| Crystal | Case | Theory | Remark | Fermi level, counted upwards from the conduction band minimum, at which the ion takes two electrons and parts into a neutral O vacancy and a distant ion (charge +1) [eV] |
|---|---|---|---|---|
| Cl on O's site in amorphous In-Zn oxide (In:Zn = 2:1) | at an O site originally bonded to Zn at 1.96 Å, Zn at 2.04 Å, In at 2.13 Å, In at 2.20 Å | DD-PBE0 | a learned potential made the glass; not checked against measurements; one site in one model | 0.58 |
| O-site F dopant in a-InGaZnO4 | original O-site coordination: Ga, Zn and In at 1.89, 2.02 and 2.18 Å, respectively | HISS | a learned potential made the glass; not checked against measurements; one site in one model | 0.53 |
| F on O's site in amorphous In-Ga-Zn oxide (In:Ga:Zn = 1:1:4) | at an O site originally bonded to Ga at 1.82 Å, Zn at 1.89 Å, Zn at 1.92 Å | HSE | a learned potential made the glass; not checked against measurements; one site in one model | 0.44 |
| fluorine substituting for oxygen in amorphous indium zinc oxide with In:Zn = 5:1 | on a threefold-coordinated O site with Zn (1.87, 1.91 Å) and In (2.03 Å) neighbors in the pristine host | HSE | a learned potential made the glass; not checked against measurements; one site in one model | 0.96 |
| chlorine-on-oxygen substitutional defect in amorphous indium-gallium-zinc oxide (In:Ga:Zn molar ratio of 4:1:1) | O site originally coordinated by Zn (2.02 Å) and three In (2.16, 2.16 and 2.39 Å) | r²SCAN | a learned potential made the glass; not checked against measurements; one site in one model | 0.94 |
| fluorine-on-oxygen substitutional defect in amorphous indium-gallium-zinc oxide (In:Ga:Zn molar ratio of 2:1:3) | O site originally coordinated by Ga (1.87 Å) and three Zn (1.97, 2.02 and 2.20 Å) | r²SCAN | a learned potential made the glass; not checked against measurements; one site in one model | 1.06 |
| fluorine substituting for oxygen in amorphous gallium zinc oxide with Ga:Zn = 1:2 | O site originally coordinated by Ga (1.89 Å) and three Zn (1.96, 2.01 and 2.02 Å) | r²SCAN | a learned potential made the glass; not checked against measurements; one site in one model | 0.61 |
| fluorine substituting for oxygen in amorphous gallium zinc oxide with Ga:Zn = 1:5 | at an O site with original Zn–O bond lengths of 1.93, 1.95, 1.95 and 2.02 Å | HSE06 (relaxed in HSE06) | a learned potential made the glass; not checked against measurements; one site in one model | -0.09 |
| chlorine substituting for oxygen in amorphous indium zinc oxide with In:Zn = 1:1 | O site with Zn–O bonds of 1.96 and 2.22 Å and In–O bonds of 2.09 and 2.14 Å before substitution | HSE06 (relaxed in HSE06) | a learned potential made the glass; not checked against measurements; one site in one model | 0.68 |
| F on O's site in amorphous In-Ga-Zn oxide (In:Ga:Zn = 1:4:1) | at an O site originally bonded to Ga at 1.81 Å, Ga at 1.93 Å, Ga at 1.94 Å | r²SCAN | a learned potential made the glass; not checked against measurements; one site in one model | 0.41 |
| chlorine substituting for oxygen in amorphous indium gallium oxide with In:Ga = 1:2 | averaged over sites | HSE | a learned potential made the glass; not checked against measurements | 0.48 |
| fluorine-on-oxygen substitutional defect in amorphous indium-gallium-zinc oxide (In:Ga:Zn molar ratio of 5:1:6) | averaged over sites | HSE06 (relaxed in HSE06) | a learned potential made the glass; not checked against measurements; some of the neutral vacancies are shallow in r2SCAN, and may ionise in a larger cell | 0.57 |